Computed values

a mean-field microkinetic model on RPBE//rev-vdW-DF2 (worse than guessing on published processes) gives Ir growth on Ir(111) by thermal ALD, half-cycle A: IrCl₃, half-cycle B: H₂ (doses: 10 Pa for 2 s then 100 Pa for 10 s, with 5 s purges) (remark: this model missed its lab check; unlimited, CVD-like growth from an endless supply of gas) a net Ir growth per cycle (200 °C) of 0.39 atoms/nm², a net Ir growth per cycle (300 °C) of 20 atoms/nm² and a net Ir growth per cycle (400 °C) of 960 atoms/nm².